Q: What does B2GP-PLYP-D3(BJ)//ωB97X-D3(BJ) give for the dissociative attachment process e + SnFI₂ → F + SnI₂⁻ in the gas phase (remark: not checked against measurements)?
A: The Eth (thermochemical, 0 K) is 1.22 eV.